First-principles data

A surface O atom (bonded to Si, and to In of the adsorbate; 0.3 Å below the adsorbate-free surface's top heavy atom) beside reacted InMe2(OiPr) (turned into C5H14InO (with H from the slab, on O)) on α-cristobalite SiO2(101) with 4.9 Q³ silanols/nm² (surface coverage 0.61 nm⁻²) was studied in r²SCAN+rVV10 (remark: other products may be lower), where its d_O-Si equals 1.57 Å and its bond length between surface O and adsorbate In equals 2.06 Å.